Simulation summary

r2SCAN predicts that a neutral zinc vacancy defect (site 1 of 2) in ordered Cd₀.₅Zn₀.₅S [Pmm2] (24-atom cell) (remark: doubtful: the moment doesn't fit the electron count, so bands are partly filled on this k-mesh) has a total spin moment per cell of 1.557 Bohr magnetons and a highest spin magnetic moment among all atomic sites of 0.261 Bohr magnetons.

PBEsol gives a (11-20) film of AuInSc (about 9 Å thick) a N(E) within ~0.2 eV of EF of 1.059 states/eV per atom.

PET-OMat-S (machine-learned potential) gives BeCd₈S₄Te₆Zn [Pm] a shear modulus (VRH average) of 16.27 GPa, an isotropic Young's modulus in the Voigt–Reuss–Hill (VRH) scheme of 43.22 GPa, a frequency of the highest optical mode at Γ in the computed cell of 539.8 cm^-1, a formation energy referenced to the R3m phases of BeCd₄S₂Te₃ and ZnCd₄S₂Te₃ of -1.432 meV/atom, a VRH Poisson's ratio of 0.328 and a polycrystalline P-wave velocity of 3.508 km s⁻¹.

r2SCAN predicts that a neutral aluminum-on-magnesium antisite defect in a sheet of Al₂Mg₂S₂Se₃ (36-atom cell) (remark: doubtful) has a total spin moment per cell of 0.333 Bohr magnetons and a highest spin magnetic moment among all atomic sites of 0.013 Bohr magnetons.

r2SCAN+SOC predicts that ZrNi4Ga [F-43m] has a N(E) within ~0.4 eV of EF of 0.793 states/eV per atom.

PET-MAD-S 1.6 (machine-learned potential) gives Cs₂Te₃ [Immm] a cell volume per atom of 43.9 Å3/atom.

B3LYP predicts that delta-O₃SiSr has a computed largest eigenvalue gap in the neighborhood of the Fermi level of 6.371 eV and a computed ε(lowest unoccupied) − ε(highest occupied) of 6.371 eV.

r2SCAN predicts that MgGa11Al2N4P10 [P1] has an a-axis length of 6.331 Å, a b lattice parameter of 7.246 Å and a unit cell dimension c of 11.76 Å.

r2SCAN+rVV10 gives the Ag₂SrTe₂ (112̄0) surface [P3̄m1] (13.9 Å film) a specific surface energy of 0.52 J m-2.

r2SCAN predicts that ordered Cd₁.₅Hg₀.₅GeTe₄ [C2] has an E_f of -0.28 eV/atom.

PET-OMat-S (machine-learned potential) predicts that Si substituting for Bi in KBiO2 [C2/c] (1 in 8) has an energy of substitution of -3.37 eV.

WC gives a neutral titanium vacancy defect (6-fold site) in Nb₃Si₄Ti₃ [Amm2] (30-atom cell, from the pure elements) (remark: doubtful: it includes the strain energy of another functional's geometry) a formation energy of 3.94 eV.

LDA predicts that a neutral Sn vacancy (site 3 of 8) in Sn8Ge2S9Se [P1] (40-atom cell, from the pure elements) (remark: doubtful: it includes the strain energy of another functional's geometry) has a formation energy of 1.26 eV.

HSE06 predicts that the (100) surface of Ni6SiS2 [I4mm] (3.5 Å film) has a work function of 4.90 eV.

As measured, CaF2 (Fm-3m) has an ionisation energy of 11.96 eV (printed as work function, Fermi energy plus half the gap). PBEsol gives the cubic CaF₂ (311) surface (11.4 Å film) a valence band maximum below the vacuum level of 7.31 eV.

LDA gives Ag₄LaMg₈ [I4/mmm] an E_f of -0.23 eV/atom.